DFT results

With ωB97M-V//ωB97X-D3(BJ), we obtain for gaseous CuCp(PMe3) (name: (cyclopentadienyl)(trimethylphosphine)copper) (remark: not checked against measurements) a vertical ionization energy of 7.02 eV and an adiabatic ionization energy of 6.82 eV.